{"compound": "Sc4GeAs3", "space_group": "Pm-3m", "method": "DFT-r2SCAN", "nearest-neighbour bond length d(Sc–As) [Å]": 2.74, "nearest-neighbour bond length d(Sc–Ge) [Å]": 2.74}
{"compound": "FePd3Pt12", "space_group": "P4/mmm, No. 123", "method": "DFT-r2SCAN", "nearest-neighbour bond length d(Fe–Pt) [Å]": 2.72, "Pt–Pt nearest-neighbor distance [Å]": 2.72, "nearest-neighbour bond length d(Pd–Pt) [Å]": 2.77}
{"compound": "RbSrCdCl5", "space_group": "C2/c", "method": "r2SCAN+rVV10", "nearest-neighbour bond length d(Cd–Cl) [Å]": 2.47, "nearest-neighbour bond length d(Sr–Cl) [Å]": 2.77, "nearest-neighbour bond length d(Rb–Cl) [Å]": 3.17}
{"compound": "KCaPrCl6", "space_group": "P-31c", "method": "r2SCAN+rVV10", "nearest-neighbour bond length d(Ca–Cl) [Å]": 2.73, "nearest-neighbour bond length d(Pr–Cl) [Å]": 2.77, "nearest-neighbour bond length d(K–Cl) [Å]": 3.11}
{"compound": "Pt3Zn", "space_group": "Cmmm", "method": "DFT-r2SCAN", "Pt–Pt nearest-neighbor distance [Å]": 2.74, "nearest-neighbour bond length d(Pt–Zn) [Å]": 2.74}
{"compound": "BaAg2In3", "space_group": "C2/m", "method": "DFT-r2SCAN", "nearest-neighbour bond length d(Ag–In) [Å]": 2.78, "nearest-neighbour bond length d(Ba–Ag) [Å]": 3.56}
{"compound": "TiPtAl", "space_group": "P63/mmc, No. 194", "method": "DFT-r2SCAN", "nearest-neighbour bond length d(Pt–Al) [Å]": 2.54, "Ti–Ti nearest-neighbor distance [Å]": 2.75}
{"compound": "FeNi6Sb", "space_group": "P4/mmm", "method": "DFT-r2SCAN", "nearest-neighbour bond length d(Fe–Ni) [Å]": 2.47, "Ni–Ni nearest-neighbor distance [Å]": 2.47, "nearest-neighbour bond length d(Ni–Sb) [Å]": 2.56}